DFT results

| Formula | System | Method | Remark | Energy change on moving the solute from a substitutional site in bulk Mo to the segregation site [eV] |
|---|---|---|---|---|
| Hf at the (530)[001] Σ17 symmetric tilt GB in bcc Mo | substituting on the most compressed Mo site, one solute atom per 0.87 nm² | r2SCAN meta-GGA | this method missed its lab check | 0.45 |